DFT results

GGA-PBEsol predicts that BGaAlSb₃(112̄0) (space group P3m1) (8.3 Å thick film) has an electron affinity χ of 4.29 eV.
PBE+D3(BJ) gives a 2D slab of Sn₄S₇Se (space group Cm) (1-layer) (remark: doubtful) an electron affinity χ of 5.26 eV.
GGA-PBE predicts that InAlPAs(112̄0) (space group R3m) (6.1 Å thick film) has an electron affinity χ of 4.72 eV.
MS2 predicts that the (110) surface of Sc3InAlN5 (space group I4mm) (8.9 Å film) has an electron affinity χ of 2.85 eV.
r2SCAN meta-GGA predicts that the (0001) surface of β-Si3N4 (space group P63/m) (7.3 Å film) has an electron affinity χ of 3.70 eV. When Si3N4 (amorphous) is measured, the electron affinity is 2.1 eV.
PBE+D3 predicts that the (11-20) surface of In4AlPAs4 (space group R3m) (6.4 Å film) has an electron affinity χ of 4.41 eV.
r2SCAN meta-GGA predicts that rutile TiO₂(100) (space group P4₂/mnm) (4.6 Å thick film) has an electron affinity χ of 4.68 eV. Experiment gives TiO2 (rutile, P42/mnm) an electron affinity of 4 eV.
PBE+D3 gives a (10-10) film of GaN (about 14 Å thick, with Al for the outermost Ga) an electron affinity χ of 3.55 eV.
r2SCAN meta-GGA gives MgCdS₂(112̄0) (space group P3m1) (8.2 Å thick film) an electron affinity χ of 3.69 eV.
GGA-PBE predicts that ScAlO₃(112̄0) (space group R3c) (10.1 Å thick film) has an electron affinity χ of 2.85 eV.
GGA-PBEsol predicts that the (010) surface of Ta2O5 (space group Cmmm) (6.5 Å film) has an electron affinity χ of 3.73 eV. In the lab, Ta2O5 (phase not stated) shows an electron affinity of 3.3 eV.
r2SCAN meta-GGA predicts that the (010) surface of Ga3PAs2 (space group Imm2) (5.9 Å film) has an electron affinity χ of 4.80 eV.